## tetragonal PtAuAl4 in P4/mmm, No. 123
DFT (r2SCAN) results
Im ε_inter at ħω = 0.5 eV: 34
Im ε_inter at ħω = 0.75 eV: 33
Im ε_inter at ħω = 1 eV: 18
Im ε_inter at ħω = 1.25 eV: 8.4
Im ε_inter at ħω = 1.5 eV: 5.0
Im ε_inter at ħω = 2 eV: 2.4

## tetragonal Rh4Ir4Pt5 in I4/m, No. 87
DFT (r2SCAN) results
Im ε_inter at ħω = 3 eV: 14
Im ε_inter at ħω = 5 eV: 4.3

## CaAgZn2Al2 in P-3m1
DFT (r2SCAN) results
Im ε_inter at ħω = 0.5 eV: 42
Im ε_inter at ħω = 0.75 eV: 28
Im ε_inter at ħω = 1 eV: 25
Im ε_inter at ħω = 1.25 eV: 17
Im ε_inter at ħω = 1.5 eV: 19
Im ε_inter at ħω = 2 eV: 27

## monoclinic Sc8RuCu2 in C2/m, No. 12
DFT (r2SCAN) results
Im ε_inter at ħω = 0.5 eV: 47
Im ε_inter at ħω = 0.75 eV: 44
Im ε_inter at ħω = 1 eV: 34
Im ε_inter at ħω = 1.25 eV: 27
Im ε_inter at ħω = 1.5 eV: 22
Im ε_inter at ħω = 2 eV: 19

## hexagonal MnNi3 in P6_3/mmc, No. 194
DFT (r2SCAN) results
Im ε_inter at ħω = 3 eV: 18
Im ε_inter at ħω = 5 eV: 7.1

## monoclinic Y4NSeS2 in P2/m, No. 10
DFT (r2SCAN) results
Im ε_inter at ħω = 3 eV: 2.2
Im ε_inter at ħω = 5 eV: 5.6

## SrCaPd in P21/c
DFT (r2SCAN) results
Im ε_inter at ħω = 0.5 eV: 62
Im ε_inter at ħω = 0.75 eV: 47
Im ε_inter at ħω = 1 eV: 29
Im ε_inter at ħω = 1.25 eV: 20
Im ε_inter at ħω = 1.5 eV: 15
Im ε_inter at ħω = 2 eV: 7.4

## rhombohedral Zr4SnSe8 in R-3m, No. 166
r2SCAN+rVV10 results
Im ε_inter at ħω = 3 eV: 7.9
Im ε_inter at ħω = 5 eV: 10

## cubic NbV2 in Fd-3m, No. 227
DFT (r2SCAN) results
Im ε_inter at ħω = 3 eV: 18
Im ε_inter at ħω = 5 eV: 12

## orthorhombic Y4Rh3Ge in Pmm2, No. 25
DFT (r2SCAN) results
Im ε_inter at ħω = 0.5 eV: 73
Im ε_inter at ħω = 0.75 eV: 49
Im ε_inter at ħω = 1 eV: 35
Im ε_inter at ħω = 1.25 eV: 34
Im ε_inter at ħω = 1.5 eV: 31
Im ε_inter at ħω = 2 eV: 22

## orthorhombic Au5In3 in Cmmm, No. 65
DFT (r2SCAN) results
Im ε_inter at ħω = 3 eV: 6.2
Im ε_inter at ħω = 5 eV: 4.1

## rhombohedral CaSc(BO3)2 in R-3, No. 148
DFT (r2SCAN) results
Im ε_inter at ħω = 0.5 eV: 0.89
Im ε_inter at ħω = 0.75 eV: 3.5
Im ε_inter at ħω = 1 eV: 4.4
Im ε_inter at ħω = 1.25 eV: 1.7
Im ε_inter at ħω = 1.5 eV: 3.0
Im ε_inter at ħω = 2 eV: 1.2